Calculated properties

At the r²SCAN level, the (110) surface of ScTaFe2 (Fm-3m) (8.6 Å film) (remark: doubtful) shows a DOS within ~0.2 eV of E_F of 0.869 states/eV per atom.